cristobalite-like GeSe2 (I-42d), Sn on Se's site, with the pure elements as reservoirs by r2SCAN+rVV10 with HSE06 band edges (remark: not converged with the cell's size; not checked against measurements) -> formation energy for EF in the middle of the band gap 1.16 eV, defect charge state q (EF at midgap) 0.00 e
a-Ga2O3, O atom (neighbours Ga at 1.87 Å (which has 4 O), Ga at 1.94 Å (4 O), Ga at 2.22 Å (6 O); H at 1.86 Å; 1.86 Å from the defect) with the most spin in its sphere at interstitial H (charge 0; as H on metal; nearest metals Ga at 1.8 Å, Ga at 2.3 Å, Ga at 2.7 Å, Ga at 3.0 Å and Ga at 3.0 Å) by HSE06 on r2SCAN geometries (remark: a learned potential made the glass; this form is never the stable one in HSE06) -> ¹⁷O isotropic hyperfine coupling constant -88.0 MHz, smallest-magnitude principal value of the ¹⁷O hyperfine tensor -24.0 MHz, principal ¹⁷O HFCC (middle in magnitude) -25.0 MHz, largest-magnitude ¹⁷O A-tensor principal component -214 MHz
polar Pca2₁ Hf0.5Zr0.5O2 containing Gd on 6.25% of cation sites together with compensating O-site vacancies on 1.56% of O sites, fully relaxed, one Hf15Zr15Gd2O63 SQS, uniform shift-across (SA) switching path through Pbcm, O passing through the cation planes by LDA (remark: not checked against measurements) -> ferroelectric switching barrier 142.1 meV per formula unit, energy difference between the reversed and initial states at fixed dopant positions 3.4 meV per formula unit, spontaneous polarisation along c, taken as half the switched charge 66.1 μC cm⁻²
amorphous Si3N4, surface groups: 4.3 NH2/nm² + 4.3 NH/nm², MoCl5 adsorbed on a full inhibitor layer of trichloro(propyl)silane (bound by Si(nPr)Cl3 + H* → SiC3H7Cl2* + HCl; 2.6 per nm²), 10 Pa gas pressure, 1.16 nm² cell by transition-state theory on r2SCAN+rVV10 (remark: not checked against measurements; one patch of a glass that a learned potential made; the slab has a lower form; with estimated vibrations) -> log10 of the equilibrium fractional coverage by the intact molecule at 400 °C, ignoring reactions -7.9
Si(110) slab with H atoms on the remaining surface sites, band of the Si-H stretch of SiH bonded to three Si (3 modes per cell) at the reacting site after the step PH3(g) → PH2* + H* (at two bonded surface atoms (bare Si and bare Si)), 1.3 nm² per periodic cell by r2SCAN+rVV10 (remark: the product may have lower forms) -> lowest harmonic normal-mode frequency within the band 2143 cm-1, position of the band's highest-lying mode in the harmonic approximation 2167 cm-1
an isolated pair of neutral O and Cs atoms, lowest electronic state found, head-on collision, by centre-of-mass energy by scalar-relativistic LDA (remark: not checked against measurements) -> r_min at 1 eV 1.507 angstrom, r_min at 3 eV 1.445 angstrom, r_min at 10 eV 1.315 angstrom, r_min at 30 eV 1.146 angstrom, r_min at 100 eV 0.926 angstrom, r_min at 300 eV 0.699 angstrom
rutile TiO2 with 1 Hf for Ti in 8 formula units, (101) film clamped to the lattice of MoO2, space group P1, the ideal rutile cell's axes by LDA (remark: not checked against measurements; for one orientation of the dopants; undoped rutile TiO2 comes out much too soft; includes local shifts around the defects) -> mean Ti polar displacement along the a axis 0.017 angstrom, average polar shift of Ti in the b direction 0.022 angstrom, average polar shift of Ti in the c direction 0.005 angstrom
Ta(CO)4 on the Si-terminated (10-12) surface of TaSi2 by RPBE//rev-vdW-DF2 (remark: the same calculation in rev-vdW-DF2 missed its lab check; the surface itself rearranges) -> reaction energy to form it from solid tantalum and gaseous CH4, H2O and H2 7.61 eV
a-InGaZnO4 (low density, 5.53 g/cc), In atom (bonded to 5 O; 3.90 Å from the defect) at interstitial H (charge -1; as H on metal; nearest metals In at 1.9 Å, In at 2.0 Å, Zn at 2.2 Å, Ga at 3.2 Å and Zn at 3.3 Å) by r²SCAN (remark: such values missed their lab check, which had only other elements; a learned potential made the glass; usually not the lowest form at this charge) -> ¹¹⁵In NMR quadrupolar coupling parameter C_Q -196 MHz, EFG tensor asymmetry 0.45
one Ne atom on free-standing monolayer h-BN with a triangular nine-atom hole (six B and three N) whose 9 rim atoms each carry one H, at the penetration transition state by r2SCAN+rVV10 -> frozen-sheet ν̃_harm of the highest guest mode 148 cm-1
an isolated pair of neutral Se and Rh atoms, lowest electronic state found, the interaction energy over the bare nuclei's repulsion by scalar-relativistic r2SCAN (remark: not checked against measurements) -> interatomic screening function at 0.3 Å separation 0.129, interatomic screening function at 0.35 Å separation 0.100, interatomic screening function at 0.4 Å separation 0.0805, interatomic screening function at 0.45 Å separation 0.0652, interatomic screening function at 0.5 Å separation 0.0515, interatomic screening function at 0.6 Å separation 0.0332
Cl impurity in a Σ3 [1-10](112) symmetric tilt boundary of FCC Ir, Ir-site substitution, solute areal density 1.38 nm⁻² by r2SCAN + Landauer transport (remark: this method missed its lab check on pure metals' clean boundaries; may not be converged) -> change in specific resistance relative to the clean grain boundary 0.053 fΩ m², areal resistance 0.628 fΩ m², average reflection probability R 55.6 %, ballistic Landauer conductance per unit area 0.8854 ×10¹⁵ S/m²
reaction of RuOF4 with N2H4 to form RuO(NH2NH)F3 and HF in the gas phase by ωB97X-D3(BJ) -> ΔS‡ (298 K, 1 bar, singlet path, vs. separated reactants) -163.6 J/(mol K), vibrational zero-point component of Δ‡H on the singlet PES referenced to the separated reactants -4.8 kJ mol⁻¹
Ar–Re pair (neutral atoms, isolated), ΔE = E_pair − ΣE_atom, lowest electronic state identified by scalar-relativistic Hartree-Fock (remark: not checked against measurements) -> interaction energy ΔE_int at 0.7 Å 602.9 eV, interaction energy ΔE_int at 0.8 Å 369.5 eV, interaction energy ΔE_int at 0.9 Å 230.9 eV
ReF6/Cu(111), clean surface, molecularly adsorbed at 1.14 per nm² by rev-vdW-DF2 (remark: the same calculation in r2SCAN+rVV10 missed its lab check) -> adsorption energy (negative if bound) -1.21 eV
gaseous NiCl2 by PBE0-D3(BJ) -> broken-symmetry (BS) singlet energy referenced to the triplet 56.2 kJ mol⁻¹
SiF3-OSiH3 cluster model of SiO2 at the second transition state of HF-mediated Si–O bond hydrolysis in water, 3 further explicit waters, etchant at 1 mol/L, associative path; at this point: 2 H transfers by ωB97M-V/SMD//B3LYP-D4 -> Wiberg bond order between the central Si and the leaving O 0.67, IAO net charge q(Si) of the central atom 2.01 e, IAO atomic charge on the departing O atom -1.02 e
non-crystalline In-Zn oxide of metal composition In:Zn = 5:1, In atom (bonded to 5 O at 2.02 to 2.29 Å), defect-free, melt-quenched sample 2 by LAK on r2SCAN geometries (remark: such values missed their lab check, which had only other elements; a learned potential made the glass) -> ¹¹⁵In NMR quadrupolar coupling parameter C_Q -413 MHz
extra Mo atom in porous organosilicate glass (SiCOH) with two methyl groups to three Si, averaged over cells with only the lowest-energy site of each counted by DD-PBE0 on r2SCAN geometries (remark: not checked against measurements; the glass is a bond-switching model) -> (+/2+) CTL above the VBM 4.84 eV, (0/+) CTL above the VBM 6.13 eV
substitutional Cl at the O site in a-InGaZnO with In:Ga:Zn = 3:1:1 by DD-PBE0 (remark: a learned potential made the glass; not checked against measurements) -> intersite standard deviation of the energy change on filling the oxygen vacancy (per ½Cl2 consumed, vacant site charge 0, filled site charge +1, εF at the CBM) 0.63 eV, intersite standard deviation of the energy change on filling the oxygen vacancy (per ½Cl2 consumed, vacant site charge +2, filled site charge +1, εF at the CBM) 0.57 eV
gas-phase reaction BMe2(iPr) → BHMe2 + propene by transition-state theory on PBE0-D3(BJ) (remark: not checked against measurements; the saddle lies below the separated products) -> log10 of the high-pressure-limit unimolecular rate constant k∞ in s⁻¹ at 200 °C -2.5, log10 of the high-pressure-limit unimolecular rate constant k∞ in s⁻¹ at 300 °C 0.1, log10 of the high-pressure-limit unimolecular rate constant k∞ in s⁻¹ at 400 °C 1.9
hydroxyl-covered (0001) face of alpha-Al2O3 bearing 15.3 bridged OH groups per square nanometre, Cl atom (bonded to B; accepting 2 H bonds from O; one of 3 alike) of intact adsorbed BCl3, adsorbed at an areal density of 0.73/nm² by r2SCAN ΔSCF on r2SCAN+rVV10 geometries (remark: its lab check passed, but had no case like this; a bond of the surface opens) -> Cl 2p3/2 XPS binding energy referred to the vacuum level of the surface before adsorption and calibrated to a single measured peak 203.53 eV
an O vacancy in amorphous In-Ga-Zn oxide (In:Ga:Zn = 5:1:3), mean over samples by HISS (remark: a learned potential made the glass; not checked against measurements; some of its traps are shallow in r2SCAN, and may ionise in a larger cell) -> energy of the conduction band minimum relative to the (+2/0) transition level, between each charge state's most favourable site -0.17 eV
bulk Y2O3 (Ia-3), etch reaction 1/2 Y2O3(s) + 3 HCl(g) + pyridine(g) → YCl3(py)(g) + 1.5 H2O(g) (py = pyridine) by ωB97M-V//r2SCAN+rVV10 (remark: only r2SCAN+rVV10 has a lab check's verdict) -> overall reaction energy, normalised to the number of atoms removed -0.35 eV